crystal  system  method  remark  result
a free-standing (110) film of 8 cation layers cut from monoclinic (P21/c) HfO2  with 2 H2O taken up on each face per 38 Å² cell  r²SCAN+rVV10  not checked against measurements  interlayer spacing between cation layers 1 and 2 (numbered from the surface, averaged over both faces) 1.410 Å; interlayer spacing between cation layers 2 and 3 (numbered from the surface, averaged over both faces) 2.153 Å; interlayer spacing between cation layers 3 and 4 (numbered from the surface, averaged over both faces) 1.479 Å; interlayer spacing between cation layers 4 and 5 (numbered from the surface, averaged over both faces) 2.122 Å
T-phase (P42/nmc) Hf0.5Zr0.5O2 (112) film with 8 layers of metal ions and vacuum on both sides  Miller indices referred to a 3.6 × 3.6 × 5.2 Å cell, alternating Hf and Zr planes, 3 O replaced by NH per 37 Å² cell on each surface  r²SCAN+rVV10  not checked against measurements  interlayer spacing between cation layers 1 and 2 (numbered from the surface, averaged over both faces) 1.552 Å; interlayer spacing between cation layers 2 and 3 (numbered from the surface, averaged over both faces) 1.889 Å; interlayer spacing between cation layers 3 and 4 (numbered from the surface, averaged over both faces) 1.827 Å; interlayer spacing between cation layers 4 and 5 (numbered from the surface, averaged over both faces) 1.792 Å
free-standing (001) slab of monoclinic (P21/c) ZrO2 with 6 cation layers  peroxide-type oxygen adsorption on both sides, 1 O per side per 27 Å² cell  r²SCAN+rVV10  not checked against measurements  interlayer spacing between cation layers 1 and 2 (numbered from the surface, averaged over both faces) 2.639 Å; interlayer spacing between cation layers 2 and 3 (numbered from the surface, averaged over both faces) 2.649 Å; interlayer spacing between cation layers 3 and 4 (numbered from the surface, averaged over both faces) 2.644 Å